Task: estimate the LAK result for trigonal CaZnO2 in P3m1.
Answer: relative energy vs. the I41/amd polymorph 78.04 meV atom⁻¹